Simulation summary

compound; case; method; signed vertical distance of H above the clean slab's top atoms [Å]; H–Ru NN distance [Å]; minimum separation between this H and the remaining H adatoms [Å]; H Bader charge [e]
H absorbed interstitially below the stepped Ru(10-15) surface; H adlayer at 9.9 at./nm² (10 at./cell), most weakly held atom buried at its energetically preferred site no more than 2.15 Å down, rest of the layer still on the surface; rev-vdW-DF2; -2.66; 1.89; 3.36; -0.16